compound & space group & case & functional & remark & result \\
\hline
Cs$_3$AlTe$_3$(10-1) slab & P2$_1$/c, No. 14 & top layer Te, then Cs, Cs, Cs and Al, from the bulk band edges & HSE06 & - & EA 1.08 eV \\
tetragonal perovskite TiSnO3 & P4mm & (110) surface, ending in half a plane of O over TiSnO & r2SCAN & - & isotropic part of the surface stress tensor (positive for tension) -1.8 N/m \\
Pt$_{0.746}$Pd$_{0.254}$ & Fm-3m, No. 225 & configurationally random alloy & r2SCAN & - & ΔH$_f$ -0.02 eV atom⁻¹ \\
PbUO$_4$ & Pbcm, No. 57 & Pb self-interstitial & r2SCAN with HSE06 band edges & further charges may be stable & FWHM at room temperature of the luminescence from electron capture by a centre of charge +4 0.48 eV \\
AgPSe(010) slab & Pnma, No. 62 & top layer AgPSe, then AgPSe & r2SCAN & - & isotropic part of the surface stress tensor (positive for tension) 0.4 N/m \\
m-HfO$_2$ & - & pair made of a Ti substitutional on Hf and an Al substitutional on Hf & r2SCAN & - & lowest energy found relative to the nearest-neighbour configuration for defects 4.54 Å apart in charge state -1 0.10 eV \\
scheelite-type SrMoO$_4$ & I4$_1$/a, No. 88 & O vacancy & HSE06 & further charges may be stable & E(+2/+1) - E$_{VBM}$ 2.37 eV; E$_{CBM}$ - E(+2/+1) 2.88 eV; E(+1/0) - E$_{VBM}$ 3.55 eV; E$_{CBM}$ - E(+1/0) 1.69 eV \\
ScTiCu$_4$(100) slab & P4/mmm, No. 123 & top layer half a layer of ScCu$_2$, then TiCu$_2$ & r2SCAN & - & surface energy γ 2.21 J/m2 \\
CePdIn$_4$(112) slab & Cmcm, No. 63 & top layer In, then Pd and CeIn$_2$ & r2SCAN & - & Ce magnetic moment (topmost sites, within atomic spheres) 1.07 μB \\
NaCaSiO$_3$(OH) & P2$_1$, No. 4 & H vacancy & r2SCAN with HSE06 band edges & - & FWHM at room temperature of the luminescence from electron capture by a centre of charge 0 0.81 eV \\
Bi$_2$Ge$_{0.25}$Mn$_{0.75}$Te$_4$ & R-3m, No. 166 & configurationally random alloy & r2SCAN+rVV10 & - & average first-neighbour Ge–Te interatomic distance 2.98 Å; average first-neighbour Mn–Te interatomic distance 2.93 Å \\
SnS0.75Se0.25 & Pnma & random alloy & HSE06 & - & E$_c$(Γ) − E$_{VBM}$ 1.45 eV; energy of the lowest conduction band near the k-point (0, 0.49, 0.12) above the valence-band top 1.48 eV \\
Nb$_7$Mo(001) slab & P4/mmm, No. 123 & top layer Nb, then Mo & r2SCAN & - & work function Φ 3.73 eV \\
LiNbO3-type ZnGeO$_3$ & R3c, No. 161 & O self-interstitial, Δμ at the growth limit of lowest defect ΔH$_f$ & r2SCAN with HSE06 band edges & - & midgap formation energy 4.23 eV \\
hexagonal InGaO$_3$ & P6$_3$/mmc, No. 194 & H in an interstitial position & r2SCAN with HSE06 band edges & - & E(+1/0) - E$_{VBM}$ 3.25 eV; E$_{CBM}$ - E(+1/0) 0.02 eV \\
Ti$_4$SnS$_8$(01-12) slab & R-3m, No. 166 & top layer 2 S, then 2 Ti & r2SCAN & - & work function Φ 5.21 eV \\
Pt$_4$AlSi$_3$(001) slab & Pm, No. 6 & top layer Al, then Pt and, on the other side, top layer Si, then Pt & r2SCAN & - & γ$_{avg}$ 1.77 J/m2; mean direction-averaged surface stress (tensile positive) 0.4 N/m \\
wurtzite GaN & P6$_3$mc, No. 186 & Mg substitutional on Ga & HSE06 & - & defect magnetic moment μ in the q = 0 state 1 μB; defect magnetic moment μ in the q = -1 state 0 μB \\
Ba2Nb5O9 & P4/mmm & (101) surface, ending in half a plane of NbO over BaNbO & r2SCAN & - & out-of-plane displacement of outer niobium atoms (positive away from the slab centre) -0.14 Å; out-of-plane displacement of outer oxygen atoms (positive away from the slab centre) -0.30 Å \\
ordered ZnTe$_{0.5}$S$_{0.5}$ & Cm, No. 8 & F substitutional on S, Wyck. 2a, frac. coords. 0.92 0 0.28 & r2SCAN with HSE06 band edges & - & E(+1/−1) - E$_{VBM}$ 1.30 eV; E$_{CBM}$ - E(+1/−1) 0.80 eV \\
NiNb3Se6 & P6322 & (0001) surface, ending in half a plane of Ni over 3 Se & r2SCAN & - & Ni magnetic moment (topmost sites, within atomic spheres) 0.82 μB \\
CuHg$_2$InS$_4$ & Pmn2$_1$, No. 31 & Sn substitutional on In, Δμ at the growth limit of lowest defect ΔH$_f$ & r2SCAN with HSE06 band edges & - & midgap formation energy -0.10 eV \\
CaWO4 & I41/a & Cl on O's site & HSE06 & further charges may be stable & E(+1/0) - E$_{VBM}$ 3.70 eV; E$_{CBM}$ - E(+1/0) 1.98 eV \\
Zn$_2$Ti$_3$O$_8$(31-1) slab & C2/m, No. 12 & top layer O, then O and Ti, from the bulk band edges & HSE06 & - & EA 4.19 eV \\
L-SbOF & Pnma & N on O's site & DD-RSH-CAM & - & E(+3/+1) - E$_{VBM}$ 0.91 eV; E$_{CBM}$ - E(+3/+1) 4.31 eV; E(+1/0) - E$_{VBM}$ 1.27 eV; E$_{CBM}$ - E(+1/0) 3.95 eV; E(0/−1) - E$_{VBM}$ 1.58 eV; E$_{CBM}$ - E(0/−1) 3.65 eV \\
SrHgGeSe$_4$(110) slab & Ama2, No. 40 & top layer 2 Se, then 2 Se and Hg, from the bulk band edges & HSE06 & - & E$_{vac}$ − E$_{VBM}$ 5.88 eV \\
Bi(HSeO$_3$)(SeO$_3$) & Cc, No. 9 & O vacancy, Wyck. 4a, frac. coords. 0.22 0.33 0.62 & r2SCAN+rVV10 with HSE06 band edges & further charges may be stable & zero-phonon transition energy for electron capture by the q = +1 defect 2.88 eV; relaxation energy for electron capture in charge state +1 1.09 eV; mean phonon energy E$_{ph}$ for capture of an electron by the +1 charge state 58 meV; classical barrier height E$_b$ for radiationless electron capture at defect charge +1 0.74 eV; peak photon energy emitted if electron capture by the +1 charge state is radiative 1.79 eV; FWHM at room temperature of the luminescence from electron capture by a centre of charge +1 0.66 eV \\
Y$_3$TaO$_7$ & C222$_1$, No. 20 & Y vacancy diffusion, ion charge: 3, path: the easiest & HSE06 on a learned potential's paths & - & migration barrier 2.38 eV \\
HoPd2Sn & Fm-3m & (110) surface, ending in HoPd2Sn over HoPd2Sn & r2SCAN & - & surface energy γ 1.10 J/m2 \\
Ru6AlSi5 & Immm & (011) surface, ending in Si over Ru and Al & r2SCAN & - & work function Φ 4.34 eV \\
BaAl$_2$O$_4$(001) slab & P2$_1$2$_1$2$_1$, No. 19 & top layer Al$_2$O$_3$, then Al$_2$O$_3$, from the bulk band edges & r2SCAN & - & E$_{vac}$ − E$_{VBM}$ 6.95 eV \\
Cs3CoCl5 & I4/mcm & (100) surface, ending in Cs over 2 Cl, from the bulk band edges & r2SCAN+U+rVV10 & - & E$_{vac}$ − E$_{VBM}$ 6.08 eV \\